{"formula": "cubic calcium fluoride", "case": "Va_{F}-O_{F} complex, lowest-energy structure taken separately for each charge", "xc": "HSE06", "remark": "the supercell may bias an open shell's anisotropy; not checked against measurements", "formation enthalpy change ΔHf of the defect (q = -1, EF = E_VBM) at -1.5% hydrostatic volumetric strain [meV]": 48, "formation enthalpy change ΔHf of the defect (q = -1, EF = E_VBM) at +1.5% hydrostatic volumetric strain [meV]": -51, "E_f(ε) − E_f(0) for charge state q = -1 with EF at the VBM, biaxial strain ε = -2% in the (001) plane, most favorable orientation [meV]": 14, "E_f(ε) − E_f(0) for charge state q = -1 with EF at the VBM, biaxial strain ε = +2% in the (001) plane, most favorable orientation [meV]": -236, "formation enthalpy change of the defect in charge state -1 with uniaxial loading along [110] to -1% strain, preferred orientation, Fermi energy at the valence-band edge [meV]": 4, "formation enthalpy change of the defect in charge state -1 with uniaxial loading along [110] to +1% strain, preferred orientation, Fermi energy at the valence-band edge [meV]": -31}
{"formula": "amorphous ternary oxide containing indium and gallium in a mole ratio of 1 to 2", "case": "Ga atom (bonded to 4 O at 1.83 to 1.90 Å), quenched, defect-free, sample ID 7", "xc": "r²SCAN with semicore states", "remark": "such values missed their lab check; a learned potential made the glass", "⁷¹Ga quadrupolar coupling constant C_Q [MHz]": -25.2}